DFT results

DFT (r2SCAN) gives the 99Ru Mössbauer spectrum of GaRu3Ta2 in No. 65 a mean isomer shift against Ru metal of -0.24 mm/s.
DFT (r2SCAN) gives the 99Ru Mössbauer spectrum of Ti4Ru3Ga in P4/mmm a mean isomer shift against Ru metal of 0.04 mm/s.
DFT (r2SCAN) gives the 99Ru Mössbauer spectrum of Ru5MgSi4 in No. 123 a mean isomer shift against Ru metal of -0.43 mm/s.
DFT (r2SCAN) predicts that the 99Ru Mössbauer spectrum of Ru5FeTi4 in No. 123 has a mean isomer shift against Ru metal of -0.02 mm/s.
DFT (r2SCAN) predicts that the 99Ru Mössbauer spectrum of Ru4BiGd3O14 in No. 166 has a mean isomer shift against Ru metal of -0.28 mm/s.
DFT (r2SCAN) gives the 99Ru Mössbauer spectrum of AlRu4Ti3 in No. 166 a mean isomer shift against Ru metal of -0.10 mm/s.
DFT (r2SCAN) predicts that the 99Ru Mössbauer spectrum of ScV2Ru5B2 in Cmmm has a mean isomer shift against Ru metal of -0.07 mm/s.
DFT (r2SCAN) gives the 99Ru Mössbauer spectrum of Ir2Ru3V3 in No. 47 a mean isomer shift against Ru metal of 0.04 mm/s.
DFT (r2SCAN) predicts that the 99Ru Mössbauer spectrum of ScNb2Ru5B2 in Cmmm has a mean isomer shift against Ru metal of -0.12 mm/s.
DFT (r2SCAN) predicts that the 99Ru Mössbauer spectrum of Ru3SmBa4O12 in No. 8 has a mean isomer shift against Ru metal of -0.11 mm/s.
DFT (r2SCAN) predicts that the 99Ru Mössbauer spectrum of Ru5Mn2Cr in No. 8 has a mean isomer shift against Ru metal of 0.03 mm/s.
DFT (r2SCAN) predicts that the 99Ru Mössbauer spectrum of Ir3Ru2 in No. 11 has a mean isomer shift against Ru metal of -0.12 mm/s.